Calculated properties

thermal ALD of RhAl on Al/Rh-terminated RhAl(110) from RhCp(CO)2, then AlI3, then H2, doses: 10 Pa for 2 s then 100 Pa for 10 s then 100 Pa for 10 s, with 5 s purges by a mean-field microkinetic model on rev-vdW-DF2 (worse than guessing on published processes) (remark: this model missed its lab check; the model has no sink for the precursor's carbon, so any that stays limits growth; by-products leave only because the model's crowding weakens their binding; self-limited growth, off the film's composition, with solid C favoured) -> net growth per cycle of aluminum at a deposition temperature of 100 °C 0.079 atoms/nm², net growth per cycle of rhodium at a deposition temperature of 100 °C 1.7 atoms/nm²
RuAl growth by thermal ALD on aluminum-terminated RuAl(100) from Ru3(CO)12, then the aluminum precursor Al(N(CH3)2)3 and finally H2, doses: 10 Pa for 2 s then 100 Pa for 10 s then 100 Pa for 10 s, with 5 s purges by a mean-field microkinetic model on optB88-vdW//rev-vdW-DF2 (worse than guessing on published processes) (remark: this model missed its lab check; growth from the precursor alone may be false; the model has no sink for the precursor's carbon, so any that stays limits growth; no growth of RuAl, with solid C favoured; that may be false, as this functional puts deposition too far uphill; the co-reactant alone keeps depositing its own metal) -> net growth per cycle of aluminum at a deposition temperature of 300 °C 0.00 atoms/nm², net growth per cycle of ruthenium at a deposition temperature of 300 °C 0.00 atoms/nm²
AB-type thermal ALD process (A = TaCl5, B = Al(CH3CH(CH2)CH3)3) for Al3Ta on Al-terminated Al3Ta(110), doses: 10 Pa for 2 s then 100 Pa for 10 s, with 5 s purges by a mean-field microkinetic model on r2SCAN+rVV10//rev-vdW-DF2 (worse than guessing on published processes) (remark: this model missed its lab check; saturation is unsure, as dense layers rebuild the surface; the cycles deposit an excess of the co-reactant's metal; the amount may depend on the film's assumed reach; the co-reactant alone keeps depositing its own metal) -> net growth per cycle of aluminum at a deposition temperature of 300 °C 260000 atoms/nm², net growth per cycle of tantalum at a deposition temperature of 300 °C 0.10 atoms/nm²
thermally activated (plasma-free) ALD of Al3Ti on Al3Ti(110) with Al termination, half-cycles in the order TiBr4, Al(C2H5)3, doses: 10 Pa for 2 s then 100 Pa for 10 s, with 5 s purges by a mean-field microkinetic model on r2SCAN+rVV10//rev-vdW-DF2 (worse than guessing on published processes) (remark: this model missed its lab check; saturation is unsure, as dense layers rebuild the surface; no growth of Al3Ti, with solid TiC favoured; that may be false, as this functional puts deposition too far uphill; the outcome rests on a by-product's vapour pressure, which is very unsure) -> net growth per cycle of aluminum at a deposition temperature of 200 °C 0.047 atoms/nm², net growth per cycle of titanium at a deposition temperature of 200 °C 0.047 atoms/nm²
NiAl on Al/Ni-terminated NiAl(110) (thermal ALD, dosing order: Ni(Me-amd)2, AlCl3, H2), doses: 10 Pa for 2 s then 100 Pa for 10 s then 100 Pa for 10 s, with 5 s purges, Me-amd: N,N'-dimethylacetamidinate by a mean-field microkinetic model on optB88-vdW//rev-vdW-DF2 (worse than guessing on published processes) (remark: this model missed its lab check; growth from the precursor alone may be false; the precursor already loosens a ligand as it lands; the model has no sink for the precursor's carbon, so any that stays limits growth; unlimited, CVD-like growth from an endless supply of gas, off the film's composition, with solid C favoured; not yet steady) -> net growth per cycle of aluminum at a deposition temperature of 100 °C 0.00 atoms/nm², net growth per cycle of nickel at a deposition temperature of 100 °C 0.46 atoms/nm²
thermal ALD of IrAl on Al/Ir-terminated IrAl(110) from Ir(acac)3, then Al(N(CH3)2)3, then H2, doses: 10 Pa for 2 s then 100 Pa for 10 s then 100 Pa for 10 s, with 5 s purges, acac: acetylacetonate by a mean-field microkinetic model on RPBE//rev-vdW-DF2 (worse than guessing on published processes) (remark: this model missed its lab check; the model has no sink for the precursor's carbon, so any that stays limits growth; no growth of IrAl, with solid AlN favoured; that may be false, as this functional puts deposition too far uphill) -> net growth per cycle of aluminum at a deposition temperature of 200 °C 0.00 atoms/nm², net growth per cycle of iridium at a deposition temperature of 200 °C 0.00 atoms/nm², net growth per cycle of aluminum at a deposition temperature of 300 °C 0.00 atoms/nm², net growth per cycle of iridium at a deposition temperature of 300 °C 0.00 atoms/nm²
thermal ALD of TiAl on Al-terminated γ-TiAl(110) using sequential pulses of Ti(C6H6)2, Al(CH3)2Cl and H2, doses: 10 Pa for 2 s then 100 Pa for 10 s then 100 Pa for 10 s, with 5 s purges by a mean-field microkinetic model on rev-vdW-DF2 (worse than guessing on published processes) (remark: this model missed its lab check; the model has no sink for the precursor's carbon, so any that stays limits growth; saturation is unsure, as dense layers rebuild the surface; no growth of TiAl, with solid TiC favoured; that may be false, as this functional puts deposition too far uphill) -> net growth per cycle of aluminum at a deposition temperature of 200 °C 0.00 atoms/nm², net growth per cycle of titanium at a deposition temperature of 200 °C 0.00 atoms/nm²
thermal ALD of Al3Sc on Al/Sc-terminated Al3Sc(111) from Sc(MeCp)3, then Al(CH3)2Cl, then H2, doses: 10 Pa for 2 s then 100 Pa for 10 s then 100 Pa for 10 s, with 5 s purges by a mean-field microkinetic model on RPBE//rev-vdW-DF2 (worse than guessing on published processes) (remark: this model missed its lab check; growth from the precursor alone may be false; the precursor already loosens a ligand as it lands; the model has no sink for the precursor's carbon, so any that stays limits growth; etching, with solid C favoured; that may be false, as this functional puts deposition too far uphill; etching may be this functional's error) -> net growth per cycle of aluminum at a deposition temperature of 200 °C -0.83 atoms/nm², net growth per cycle of scandium at a deposition temperature of 200 °C -0.28 atoms/nm²
thermally driven ALD of CoAl by alternating exposure of the mixed aluminum/cobalt-terminated CoAl(110) surface to CoH(PF3)4 and then Al(CH3CH(CH2)CH3)3, doses: 10 Pa for 2 s then 100 Pa for 10 s, with 5 s purges by a mean-field microkinetic model on optB88-vdW//rev-vdW-DF2 (worse than guessing on published processes) (remark: this model missed its lab check; growth from the precursor alone may be false; no growth of CoAl, with solid AlF3 favoured; that may be false, as this functional puts deposition too far uphill; not yet steady) -> net growth per cycle of aluminum at a deposition temperature of 200 °C 0.00 atoms/nm², net growth per cycle of cobalt at a deposition temperature of 200 °C 0.016 atoms/nm², net growth per cycle of aluminum at a deposition temperature of 300 °C 0.00 atoms/nm², net growth per cycle of cobalt at a deposition temperature of 300 °C 0.033 atoms/nm²
thermal ALD of CuAl2 on Al-terminated θ-CuAl2(001) from Cu(hfac)2, then AlH3(N(CH3)3), doses: 10 Pa for 2 s then 100 Pa for 10 s, with 5 s purges, hfac: hexafluoroacetylacetonate by a mean-field microkinetic model on optB88-vdW//rev-vdW-DF2 (worse than guessing on published processes) (remark: this model missed its lab check; the precursor already loosens a ligand as it lands; the model has no sink for the precursor's carbon, so any that stays limits growth; saturation is unsure, as dense layers rebuild the surface; the cycles deposit an excess of the co-reactant's metal, off the film's composition, with solid Al2O3 favoured; the co-reactant alone keeps depositing its own metal) -> net growth per cycle of aluminum at a deposition temperature of 100 °C 530 atoms/nm², net growth per cycle of copper at a deposition temperature of 100 °C 0.21 atoms/nm², net growth per cycle of aluminum at a deposition temperature of 200 °C 150000 atoms/nm², net growth per cycle of copper at a deposition temperature of 200 °C 0.25 atoms/nm², net growth per cycle of aluminum at a deposition temperature of 300 °C 1.3e+06 atoms/nm², net growth per cycle of copper at a deposition temperature of 300 °C 0.18 atoms/nm²